Computed values

At the DFT (LDA) level, the perovskite modification of SrTiO3 ((110) film clamped to the lattice of SrIrO3, space group Cc, pseudocubic axes a ≤ b, single domain at 0 K and fixed strain) (remark: the same calculation in r2SCAN+rVV10 missed its lab check; seems to include a switch that may be irreversible; the cell is polar, so this may be a frozen ferroelectric's response; r2SCAN+rVV10 missed a lab check of how strain shifts anatase's soft mode; omits the quantum motion that keeps real SrTiO3 non-polar) shows an induced OOP polarization at 1 MV/cm (dielectrically softer sense) of 28.14 μC cm⁻² and a stored energy density at an out-of-plane field of 1 MV/cm in the softer direction of 5.57 J/cm³.

According to scalar-relativistic MP2, an isolated pair of neutral He and Xe atoms (lowest electronic state found, relative to the separate atoms) (remark: the same calculation in r2SCAN missed its lab check on noble gases' repulsion below 80 eV) has a potential energy of interaction with the atoms 1.6 Å apart of 5.642 eV, a potential energy of interaction with the atoms 1.8 Å apart of 3.057 eV, a potential energy of interaction with the atoms 2 Å apart of 1.612 eV, a potential energy of interaction with the atoms 2.2 Å apart of 0.827 eV, a potential energy of interaction with the atoms 2.4 Å apart of 0.411 eV and a potential energy of interaction with the atoms 2.6 Å apart of 0.196 eV.

At the r2SCAN+rVV10 level, one He atom in hydrogenated amorphous silicon carbide (a-SiC:H, 42 at.% H, Si40C44H60 cell) (transition-state geometry, bottleneck of one supercell, Si12C12 ring, centered 1.6 Å from the nearest atom of the pristine host, shortest guest–host distance 1.82 Å for He···H) (remark: the glass is a bond-switching model) shows a highest harmonic frequency of the guest (host atoms fixed) of 580 cm⁻¹ and a rigid-host harmonic frequency ω of guest mode 2 (in descending order of frequency) of 350 cm⁻¹.

At the rev-vdW-DF2 level, the reaction Ru(CH2CHCHCH2)(PhEt)* → Ru(cyclo[C(CHCH3)CHCHCHCHCH])(CH2CHCHCH2)* + H* on Ru(0001) precovered with 10.1 H per nm² (1.59 nm² cell, PhEt: ethylbenzene) (remark: the search may have missed a lower arrangement of the layer) shows a carbon-hydrogen distance in the activated complex (bond being broken) of 1.49 Å, a modulus of the imaginary harmonic frequency of the transition structure on a rigid slab of 927 cm⁻¹, a net Bader charge of the adsorbate at the transition state of -0.37 e and a ZPE difference between transition state and initial state of -0.15 eV.